{"compound": "Cr5S4", "space_group": "I4/m", "method": "r²SCAN", "remark": "not the ground state; doubtful", "DOS near EF (about ±0.2 eV) [states/eV per atom]": 0.450, "spin polarization P close to the Fermi level [%]": 79.25, "maximum site-projected spin moment [μB]": 3.676}